GGA-PBEsol predicts that AgCo7 in Fm-3m (remark: without LO-TO splitting) has a highest-frequency Γ mode without LO–TO splitting of 309 1/cm.

HSE predicts that Cs4CdSc2Cl12 in R-3m (+2.25% shear strain between [11-20] and [1-100]) (remark: doubtful) has a hole effective mass m_h* harmonically averaged over directions of 1.998 m_e.

r²SCAN predicts that SnNb7 in I4/mmm has a heat of formation of -0.1 eV per atom.

HISS predicts that CaGe2S3 in P-3m1 has a bulk elastic modulus of 69 GPa.

PBEsol+DMFT gives Co7Ni in Fm-3m a largest lasting magnetic moment of any d shell in the paramagnetic regime of 0.836 Bohr magnetons, an instantaneous d-shell moment (maximum over sites) of 1.635 Bohr magnetons and a m*/m_band of 2.369.

GGA-PBEsol gives Ni3CoPtFe5 in P4mm a N(E) within ~0.2 eV of E_F of 0.860 states/eV per atom, a spin polarization near the Fermi level of -49.32 % and a largest on-site spin moment of 2.673 Bohr magnetons.

LDA predicts that NiTa in Pm-3m (remark: without LO-TO splitting) has a highest-frequency Γ mode without LO–TO splitting of 137 1/cm.

r²SCAN predicts that Sr5Pd in P4/mmm has a heat of formation of -0.2 eV per atom.

HSE gives cesium hexafluoroaluminate (Cs3AlF6) in I4/m a calculated E_g of 8.4 eV.

GGA-PBEsol gives a sheet of Mo2S3Te (remark: doubtful) an ionization potential of 6.1 eV.

r2SCAN+SOC gives Ag5La in F-43m a heat of formation of -0.2 eV per atom.

rev-vdW-DF2 predicts that Co5IrMo2 in Amm2 has a magnetic moment of 0.2 μB/atom.

r²SCAN predicts that LiRu2P in Cmcm has a N(E) within ~0.2 eV of E_F of 0.354 states/eV per atom.

GGA-PBEsol predicts that AlFeSrSe4 in P4/nbm (at 2 GPa) has a unit-cell parameter a of 7.528 angstrom, a c lattice constant of 5.973 angstrom, a crystallographic density D_x of 4.772 g/cm³, an avg. NN distance r_NN of 2.490 angstrom, a shortest Al–X distance (X in the first shell) of 2.400 angstrom and a maximum first-shell bond length around aluminum of 2.400 angstrom.

rSCAN predicts that tellurium tetrabromide (TeBr4) in I41/amd (remark: doubtful) has a hole effective mass m_h* harmonically averaged over directions of 2.545 m_e.

rVV10 gives VTaMo2Se8 in Pmm2 a mean atomic volume of 22 A^3/atom.

GFN1-xTB (tight binding) predicts that lonsdaleite (carbon) (remark: without LO-TO splitting) has a highest-frequency Γ mode without LO–TO splitting of 1330 1/cm. When C (diamond, Fd-3m) is measured, the highest zone-centre phonon is 1331 cm⁻¹ (Raman).

HSE predicts that Sc5SiS4 in I4/m has a mean atomic volume of 18 A^3/atom.

r²SCAN predicts that Co7Ir2Ru3 in P3m1 (remark: doubtful: two programs disagree under PBEsol) has a magnetic moment of 1.2 μB/atom.

rSCAN gives Al5RhTa in P4/mmm a mean atomic volume of 16 A^3/atom.

MS1 gives Zr2WS2Se4 in P3m1 a calculated E_g of 0.0 eV.

rev-vdW-DF2 predicts that ordered Hf0.25Zr0.75N in C2/m (+1.5% axial strain in the [100] direction) has a N(E) within ~0.2 eV of E_F of 0.321 states/eV per atom.

SevenNet-0+D3(BJ) (machine-learned potential) predicts that Bi2Ba5OTe in P4/mmm has a heat of formation of -1.6 eV per atom.

LDA gives SnGe2SeTe2 in Cm (-1.5% axial strain in the [010] direction) (remark: doubtful: the gap is so narrow that the bands may be crossed or inverted) a calculated minimum vertical band gap of 0.290 eV.